When triclinic ScBi₂SbS₆ (P1) (ε_[001] = +1.2%, uniaxial) is calculated with DFT (LDA), the computed band gap is 1.55 eV. We ran DFT-HSE06 on Fe5Ga (C2/m) (+0.8% uniaxial strain along [010]) and found that its computed band gap is 0.00 eV. When anosovite-type tritantalum pentanitride (+0.75% biaxial strain parallel to (010)) is calculated with HISS+SOC, the computed band gap is 2.76 eV. When rhombohedral ordered In₀.₆Al₀.₄P₀.₄Sb₀.₆ (R3m) ((0001) biaxial strain, ε_∥ = +3%, ε_⊥ = 0) is calculated with DFT-HSE06, the computed band gap is 0.20 eV. We ran r²SCAN+rVV10 on monoclinic Hf₂GeS₄Se₂ (Cm) (ε_[010] = -1.5%, uniaxial) and found that its computed band gap is 0.46 eV. We ran MS-B86bl on rhombohedral PtSe (R3m) and found that its computed band gap is 0.00 eV. When rhombohedral ZrSn₃Te₈ (R3̄m) is calculated with DFT (LDA), the computed band gap is 0.00 eV. When tetragonal ordered GaAs₀.₂₅P₀.₂₅Sb₀.₅ (I4̄) (uniaxial strain ∥ [100]: +1.5%, transverse dimensions constant) is calculated with B3LYP, the computed band gap is 0.82 eV. When monoclinic LuAs₂P (Pm) (lattice parameters set to LaAs₂P values) is calculated with DFT-HSE06 (remark: doubtful), the computed band gap is 0.34 eV. When orthorhombic Ti₃Au (Cmcm) (lattice parameters set to Ti₃Rh values) is calculated with DFT-PBEsol, the computed band gap is 0.00 eV. Experimentally, unstrained Ti3Au (A15, Pm-3n) has a band gap of 0 eV (a metal, no gap). When trigonal ordered Ga₀.₅Al₀.₅Sb (P3m1) (ε_[0001] = +2%, uniaxial) is calculated with DFT-HSE06, the computed band gap is 0.79 eV. When hexagonal zinc monoselenide (P6₃/mmc) is calculated with DFT-HSE06 (remark: doubtful), the computed band gap is 0.66 eV. Experiment gives ZnSe (F-43m) a band gap of 2.7 eV (p-type).